{"compound": "YMn2Al2C", "space_group": "P4/mmm, No. 123", "system": "V_Al⁰, 24-site supercell", "method": "LDA", "electronic density of states near the Fermi level (within about 0.4 eV) [states/eV per atom]": 0.683, "spin polarisation in the vicinity of the Fermi level [%]": -14.26, "total spin moment m_s of the cell [μ_B]": 8.743, "max. atomic spin moment m_s [μ_B]": 1.423}
{"compound": "FeCoAl2", "space_group": "P4/mmm, No. 123", "system": "V_Al⁰, 32-atom supercell at +2.25% (001) epitaxial strain", "method": "r2SCAN", "electronic density of states near the Fermi level (within about 0.4 eV) [states/eV per atom]": 0.498, "spin polarisation in the vicinity of the Fermi level [%]": -25.80, "total spin moment m_s of the cell [μ_B]": 6.569, "max. atomic spin moment m_s [μ_B]": 2.339}